| crystal | symmetry | system | lab value | method | result |
|---|---|---|---|---|---|
| ZnCuF4 | P2_1/c | - | - | r2SCAN | site magnetic moment (max.) 0.77 Bohr magnetons; magnetic polarization J 0.00 T; energy advantage of parallel spin alignment over the best alternative arrangement -1 meV per magnetic atom |
| Ag3PS3 | R3 | - | - | r²SCANh | theoretical direct band gap 2.45 eV; ρ 5.12 g/cm^3; energy relative to competing phases 76 meV/atom |
| RbNdTe4 | P4/nbm | - | - | PBE | ρ 5.43 g/cm^3; energy relative to competing phases -2 meV/atom |
| FeYH3 | Cmcm | - | - | PBEsol | volume per atom 9 Å³ per atom |
| Fe2Ga2S5 | R-3m | - | - | r2SCAN | volume per atom 19 Å³ per atom |
| Au2Hg3S4 | I222 | spin-paired calculation | - | r²SCAN+rVV10 | volume per atom 25 Å³ per atom |
| Hf4Cs2O9 | C2/m | - | - | r²SCANh | theoretical direct band gap 5.39 eV; theoretical SOC-corrected band gap 5.35 eV; ρ 7.22 g/cm^3; energy relative to competing phases 19 meV/atom |
| In2ZnS4 | Cmc2_1 | - | - | PBE | enthalpy of formation -0.5 eV per atom |
| FeLi2SiO4 | P2/c | - | - | r²SCAN+U | ρ 4.09 g/cm^3; energy relative to competing phases 135 meV/atom |
| WPb4BaO8 | P-4n2 | - | - | r2SCAN | theoretical direct band gap 3.10 eV |
| Nb3TaYN5 | R-3m | - | - | r2SCAN | volume per atom 11 Å³ per atom |
| Fe4Cs4O7F2 | P-3 | - | - | PBE | volume per atom 22 Å³ per atom |
| BeRb2F4 | Fddd | - | - | HSE06 | theoretical direct band gap 8.55 eV |
| GdHfN2 | R-3m | - | - | r2SCAN | volume per atom 13 Å³ per atom |
| LiF | Fm-3m | - | density = 2.635 g/cm³ (cubic, 293 K), cohesive energy = 850 kJ/mol | r2SCAN | ρ 2.71 g/cm^3; energy relative to competing phases -764 meV/atom; cohesive energy per atom 4.40 eV per atom |
| CoTeO4 | P2_1/c | - | - | r²SCAN+rVV10 | enthalpy of formation -1.2 eV per atom |
| ScPbF5 | P4/nmm | - | - | r²SCAN+rVV10 | volume per atom 13 Å³ per atom |
| Ta2MoC3 | P-3m1 | - | - | r2SCAN | volume per atom 11 Å³ per atom |
| KRuO3 | R-3 | transition: Néel | - | r²SCAN linear response, Monte Carlo | linear-response Néel temperature T_N 389 K |
| Y3Li2K4H10 | I4mm | - | - | PBE | ρ 2.09 g/cm^3; energy relative to competing phases 51 meV/atom; cohesive energy per atom 2.62 eV per atom; density of states at the Fermi energy 0.17 per eV per atom |
| MnZnGe2As4 | Pmc21 | - | - | r2SCAN | ρ 5.11 g/cm^3; cohesive energy per atom 3.18 eV per atom |
| Rb3Na2Y5O10 | C2/m | - | - | r2SCAN | volume per atom 16 Å³ per atom |
| Ru4Co3CuO12 | Im-3 | - | - | PBE+U | enthalpy of formation -1.1 eV per atom |
| W9Ce3O28 | I4mm | - | - | a learned potential, on a structure that the potential relaxed and DFT didn't | volume after relaxation with a machine-learning interatomic potential instead of DFT 13.08 Å³ per atom; formation energy from a machine-learning potential on its own relaxed structure without DFT relaxation -2.487 eV per atom; ML-potential decomposition energy (negative if stable, structure relaxed by the potential and not by DFT) 69 meV/atom |